MgB2C2 (Pnnm), +1.8% shear strain between [010] and [001]
functional: r2SCAN meta-GGA
mean distance to the nearest neighbour: 1.717 Å
shortest distance from C to its first shell of neighbours: 1.570 Å
longest distance from C to its first shell of neighbours: 1.591 Å